Compound & Space group & Theory & Remark & Energy of mixing from V2GaC and V2GaB in the R3m structure [meV/atom] \\
\hline
monoclinic V4Ga2BC & Pm & TPSS & doubtful: it includes the strain energy of another functional's geometry & -9.651 \\